PBEsol predicts that a neutral H interstitial in NbVCu2Ge4 (space group P4mm) (32-atom cell, from the pure elements) has a formation energy of 0.63 eV.

HSE06 predicts that the (010) surface of BeZnS2 (space group Pmc21) (12.5 Å film) has an average nearest-neighbor distance of 2.160 angstrom, a vertical distance between the film's topmost and bottommost nuclei of 10.60 angstrom and a smallest interatomic separation of 2.122 angstrom.

MS-PBEl predicts that the (001) surface of LaIrGe (space group P213) (12.9 Å film) has a mean density of states in a window of roughly ±0.2 eV centred on EF of 0.546 states/eV per atom.

HISS predicts that the (110) surface of Ca4Au5In (space group P4/mmm) (5.0 Å film) has a workfunction of 2.97 eV.

r2SCAN+SOC predicts that the (10-11) surface plane of Ir₃Rh₃Pt (space group R-3) (11.2 Å film) has a calculated electronic band gap of 0.00 eV.

SG4 gives ordered Ba₁.₅Sr₁.₅TaN₃ (space group Pm) (remark: doubtful: it includes the strain energy of another functional's geometry) a ΔEf of -0.82 eV/atom.

optB88-vdW predicts that the (010) surface plane of Mg₂LaPd (space group Cmcm) (10.4 Å film) has a workfunction of 2.88 eV.

PBEsol gives neutral Mo(W) (site 3 of 3) in TaW₅Mo₄ (space group P4/mmm) (40-atom cell, from the pure elements) a formation energy of 0.03 eV.

PBEsol predicts that Fe₈N (space group I4/mmm) has a mean density of states in a window of roughly ±0.2 eV centred on EF of 0.801 states/eV per atom, a DOS spin polarization near EF of -13.62 % and a maximum site-projected spin moment of 2.784 Bohr magnetons. In experiments on it, the ordered moment is 2.8 μB (α'', powder, for Fe, 298 K, average over Fe sites, approximate, neutron diffraction).

r2SCAN+D3(BJ) gives Cr(Sb) (3-fold site) in Sb₂AsS₂ (space group C2/m) (1 in 12) a net spin magnetisation per cell of 3 Bohr magnetons and a maximum site-projected spin moment of 3.001 Bohr magnetons.

PET-OMat-S (machine-learned potential) gives the (100) surface plane of Pt₅Zn₂Al (space group Pbam) (8.1 Å film) a γ_surf of 1.64 J/m².

HSE06 predicts that neutral V(Eu) in EuHgSnS₄ (space group Ama2) (28-atom cell) has a mean density of states in a window of roughly ±0.4 eV centred on EF of 0.186 states/eV per atom, a DOS spin polarization near EF of 82.40 %, a net spin magnetisation per cell of 19 Bohr magnetons and a maximum site-projected spin moment of 6.616 Bohr magnetons.